Formula	Space group	System	Functional	Remark	Axial ⁴⁷Ti hyperfine coupling b (A∥ = a + 2b) [MHz]
rutile (TiO$_2$)	-	complex of interstitial H and interstitial H, charge 0, spin 1, about C1 symmetry, nucleus: Ti with 6 O at 1.98 to 2.04 Å, with the most spin	HSE	hardly checked against measurements for such a metal; the orbital term is left out, and may be large	6.83
β-Si$_3$N$_4$	P6$_3$/m	complex of a N monovacancy and Si-site Ti, charge -2, spin 1/2, on the N site with 3 Si at a mean 1.74 Å, about Cs symmetry, nucleus: Ti with 3 N at 2.00 to 2.02 Å, part of the defect and with the most spin	HSE	transition-metal guests' couplings missed their lab check; the orbital term is left out, and may be large	-11.8